{"compound": "gaseous Ti(vinyl)4⁻", "system": "doublet, anion of: tetravinyltitanium", "method": "ωB97X-D3(BJ)", "charge on the Ti atom from Hirshfeld population analysis (HPA) [e]": 0.43, "Hirshfeld charge on each vinyl ligand [e]": -0.36, "Hirshfeld spin density on Ti": 0.83, "Hirshfeld spin population on each vinyl ligand": 0.04}
{"compound": "o-HfO2", "space_group": "No. 29", "system": "Y-for-Hf substitution (Y_Hf), spin-polarized, total moment 1 μB at charge state 0 and 0 μB at charge state -1", "method": "r2SCAN", "remark": "the same atoms are lower as another defect; from an extrapolated curve; such barriers missed their lab check, and real ones can be far lower", "hole capture barrier E_b (classical, CCD, initial charge state q = -1) [eV]": 0.18, "hole capture barrier from Marcus theory (initial charge state -1) [eV]": 0.20}
{"compound": "tetragonal CuAl2", "space_group": "No. 140", "system": "Cl_i diffusion, at the highest saddle for diffusion along [001], Cl next to 2 Al, host Al displaced off the lattice sites", "method": "r2SCAN", "shortest chlorine-aluminum distance [Å]": 2.20, "d(Cl–V_Al) with the vacancy at the nearest ideal Al site [Å]": 1.35, "jump length of Cl [Å]": 2.40}
{"compound": "orthorhombic (oIII, Pca2_1) ZrO2 with 1.56% of its oxygen sites left vacant without charge compensation", "system": "epitaxial (001) film, in-plane biaxial strain of 0%, Zr32O63 supercell", "method": "r²SCAN+rVV10", "mean net Bader charge of Zr [e]": 2.65, "mean net Bader charge of O [e]": -1.35}
{"compound": "h-BN", "space_group": "No. 194", "system": "Pt-for-B substitution (Pt_B)", "method": "DD-RSH-CAM", "remark": "spin-orbit coupling matters here, and is left out; less sure for a partly filled d or f shell", "ε(+/0) − E_v [eV]": 2.34, "E_c − ε(+/0) [eV]": 4.39, "ε(0/-) − E_v [eV]": 3.72, "E_c − ε(0/-) [eV]": 3.01, "ε(-/2-) − E_v [eV]": 5.15, "E_c − ε(-/2-) [eV]": 1.58}
{"compound": "aqueous cleavage of the Si-N bond of Si(NHSiH3)2F-NHSiH3 (a cluster model of silicon nitride) by NH2OH (by its O)", "system": "3 extra explicit H2O, [etchant] = 1 M, associative pathway", "method": "ωB97M-V/SMD//B3LYP-D4", "remark": "this method missed its lab check; ωB97M-V's Si-N barriers are far below those from measured etch rates", "ΔG‡ at 25 °C (maximum rise in G from the reactants or any prior minimum) [kJ mol⁻¹]": 69.9, "decadic logarithm of the Eyring–Polanyi rate per bond in s⁻¹ at 25 °C with etchant at 1 mol dm⁻³": 0.5, "Eyring log(k_2/M⁻¹ s⁻¹) per bond at 25 °C and infinite dilution": 0.5}
{"compound": "gas-phase ligand exchange Ti(N(CH3)2)4 + Al(CH3)3 → Ti(N(CH3)2)3(CH3) + Al(N(CH3)2)(CH3)2", "method": "transition-state theory with Eckart tunneling on PW6B95-D3(BJ)//ωB97X-D3(BJ)", "remark": "not checked against measurements; overstated, as the saddle lies below the reactants", "common logarithm of the high-pressure limiting rate coefficient in cm³ molecule⁻¹ s⁻¹ at 100 °C": -16.0, "common logarithm of the high-pressure limiting rate coefficient in cm³ molecule⁻¹ s⁻¹ at 200 °C": -16.0, "common logarithm of the high-pressure limiting rate coefficient in cm³ molecule⁻¹ s⁻¹ at 300 °C": -15.9, "common logarithm of the high-pressure limiting rate coefficient in cm³ molecule⁻¹ s⁻¹ at 400 °C": -15.8}
{"compound": "amorphous SiO2 with a surface OH concentration of 4.1 × 10¹⁴ cm⁻²", "system": "etch step (*O)2Si(OH)2 + HF(g) → (*O)SiF(OH)2 + *OH (HF breaking the Si-O back bond; once the site has reacted with 1 H2O), at the Si atom initially coordinated to four O atoms at 1.61, 1.63, 1.63 and 1.63 Å, breaking the 1.63 Å bond, 1.45 nm² supercell", "method": "HSE06-D3(BJ)//r²SCAN+rVV10 with a CCSD(T) cluster correction", "remark": "r2SCAN+rVV10 missed its lab check on barriers; one patch of a glass that a learned potential made; one site of one small amorphous model; the surface is metastable, as it has a lower form", "energy barrier from the adsorbed reactants to the transition state [eV]": 1.47, "ΔE_TS vs. isolated reactants [eV]": 0.92, "back-reaction barrier [eV]": 1.24}
{"compound": "Ni at the Σ5 [001] symmetric tilt grain boundary with (310) boundary plane in fcc Rh", "system": "substitutional (Rh replaced), solute loading 1.09 atoms per nm²", "method": "r²SCAN + Landauer transport", "remark": "this method missed its lab check on pure metals' clean boundaries; what a magnetic solute adds depends strongly on the functional; the functionals differ on the solute's moment; may not be converged", "RA_↑ [fΩ m²]": 1.05, "RA_↓ [fΩ m²]": 1.04}
{"compound": "reaction 4 Al(C2H5)3(g) + 2 Ti(CH3)Cl3(g) → TiAl2(s) + 2 Al(C2H5)2Cl(g) + TiCl4(g) + 9 C2H2(g) + 14 H2(g)", "method": "CCSD(T) with measured sublimation enthalpies and rev-vdW-DF2's formation energy of the solid", "heat of reaction at 298 K (ΔH) [eV]": 22.04}
{"compound": "amorphous phase of In-Ga-Zn-O with 1:1:4 cation stoichiometry", "system": "Zn atom (bonded to 4 O; 3.60 Å from the defect) at an O vacancy holding one H (charge -1; as H on metal; the missing O was bonded to 4 Zn; nearest metals Zn at 1.1 Å, Zn at 1.6 Å, Zn at 2.2 Å, Zn at 3.2 Å and Zn at 3.3 Å)", "method": "r2SCAN", "remark": "not checked against measurements; a learned potential made the glass; metals trap two of the electrons, and in HSE06 such forms are almost never as stable as charge +1; includes a lasting rearrangement of the glass; without the cell's charged background, about 0.2 eV higher per unit of positive charge; with the core hole its sign may differ", "Zn 1s BE shift (initial state only) vs. mean Zn BE of the defect-free film [eV]": 0.59, "initial-state Zn 1s core-level binding energy shift relative to the same atom in the defect-free structure [eV]": 0.48}
{"compound": "amorphous In-Ga oxide (In:Ga = 1:1)", "system": "In atom (bonded to 6 O at 2.05 to 2.39 Å), defect-free, quenched sample 2", "method": "LAK on r²SCAN geometries", "remark": "such values missed their lab check, which had only other elements; a learned potential made the glass", "C_Q(¹¹⁵In) [MHz]": -317}
{"compound": "Al + Sb system (two neutral atoms in free space)", "system": "lowest state found, φ defined by V(r) = (Z_1Z_2e²/4πε_0r)φ(r)", "method": "scalar-relativistic r²SCAN", "remark": "not checked against measurements", "ratio of the interatomic potential to the unscreened nuclear Coulomb repulsion at 2 Å": 3.71e-05, "ratio of the interatomic potential to the unscreened nuclear Coulomb repulsion at 2.2 Å": -0.000302, "ratio of the interatomic potential to the unscreened nuclear Coulomb repulsion at 2.4 Å": -0.000470}
{"compound": "CuAu-type InGaAs2", "system": "Ga vacancy paired with a H interstitial defect (V_Ga–H_i), chemically ordered alloy, most stable configuration at every charge state", "method": "HSE06", "remark": "not checked against measurements", "formation enthalpy change ΔH_f of the defect (q = -2, E_F = E_VBM) at -1.5% hydrostatic volumetric strain [meV]": -47, "formation enthalpy change ΔH_f of the defect (q = -2, E_F = E_VBM) at +1.5% hydrostatic volumetric strain [meV]": 30, "change in defect formation energy at -2% biaxial strain in the (001) plane for charge state -2, with the Fermi level at the VBM [meV]": -177, "change in defect formation energy at +2% biaxial strain in the (001) plane for charge state -2, with the Fermi level at the VBM [meV]": 4, "ΔE_form (-1% strain, uniaxial stress ∥ [100] of tetragonal cell, q = -2, E_F at VBM, most stable orientation) [meV]": -114, "ΔE_form (+1% strain, uniaxial stress ∥ [100] of tetragonal cell, q = -2, E_F at VBM, most stable orientation) [meV]": -47}
{"compound": "atomic O adsorbed on 4H-SiC(0001), with one H on each top Si atom", "system": "areal density of adsorbates: 1.02 nm⁻²", "method": "RPBE-D3//r²SCAN+rVV10", "remark": "not checked against measurements; at best metastable, as a reacted form is lower in r2SCAN+rVV10; a bond of the surface opens", "adsorption energy, defined as E(adsorbate/surface) − E(surface) − E(free adsorbate) [eV]": -3.03, "ΔE_ads relative to ½ O2(g) [eV]": -0.14}
{"compound": "Ir(111) with adsorbed AlF", "method": "optB88-vdW//rev-vdW-DF2", "remark": "the same calculation in rev-vdW-DF2 missed its lab check", "energy of adsorption (negative = exothermic) [eV]": -3.34, "energy of formation from Al(s), HF(g) and H2(g) [eV]": -3.49}